Simulation summary

[r²SCAN shifted to the HSE06 gap] CsGeF5 [Imma, orthorhombic]: lowest photon energy with direct absorption coefficient α_dir ≥ 1 μm⁻¹ = 8.66 eV, theoretical onset–gap separation (E_onset − E_gap) = 0.76 eV, lowest photon energy with direct absorption coefficient α_dir ≥ 10 μm⁻¹ = 9.06 eV, linear absorption coefficient (direct transitions, 589 nm) = 0.00 per μm, theoretical maximum power conversion efficiency of a 0.5 μm thick solar cell from direct absorption = 0.0 %
[r²SCAN+rVV10 shifted to the HSE06 gap] FrBrCl3 [P1, triclinic]: lowest photon energy with direct absorption coefficient α_dir ≥ 1 μm⁻¹ = 3.67 eV, theoretical onset–gap separation (E_onset − E_gap) = 0.09 eV, lowest photon energy with direct absorption coefficient α_dir ≥ 10 μm⁻¹ = 3.73 eV, linear absorption coefficient (direct transitions, 589 nm) = 0.00 per μm, theoretical maximum power conversion efficiency of a 0.5 μm thick solar cell from direct absorption = 0.7 %
[r²SCAN+U shifted to the HSE06 gap] FeBO3 [P6_3/mmc, hexagonal]: lowest photon energy with direct absorption coefficient α_dir ≥ 1 μm⁻¹ = 3.13 eV, theoretical onset–gap separation (E_onset − E_gap) = 0.18 eV, lowest photon energy with direct absorption coefficient α_dir ≥ 10 μm⁻¹ = 3.30 eV, linear absorption coefficient (direct transitions, 589 nm) = 0.00 per μm, theoretical maximum power conversion efficiency of a 0.5 μm thick solar cell from direct absorption = 3.3 %
[r²SCAN shifted to the HSE06 gap] RbNa2AuO2 [Pnnm]: lowest photon energy with direct absorption coefficient α_dir ≥ 1 μm⁻¹ = 3.67 eV, theoretical onset–gap separation (E_onset − E_gap) = 0.21 eV, lowest photon energy with direct absorption coefficient α_dir ≥ 10 μm⁻¹ = 4.04 eV, linear absorption coefficient (direct transitions, 589 nm) = 0.00 per μm, theoretical maximum power conversion efficiency of a 0.5 μm thick solar cell from direct absorption = 0.8 %